DFT results

At the PBE0-D3(BJ)/SMD//B3LYP-D4 level, Si-O cleavage by aqueous HF/H3PO4 in a Si(OH)F2-OSiH3 cluster representing SiO2 (3 extra explicit H2O, [preassociated etchant] = 1 M, associative mechanism) (remark: this method missed its lab check; in ωB97M-V/SMD it lies below a neighboring minimum, so is no barrier from that side) shows a G(TS2) − G(separated reactants) for H transfer at 25 °C of 38.5 kJ mol⁻¹ and a free energy of the third transition state (Si-O bond breaking) with respect to the isolated reactants at 25 °C of 40.5 kJ mol⁻¹.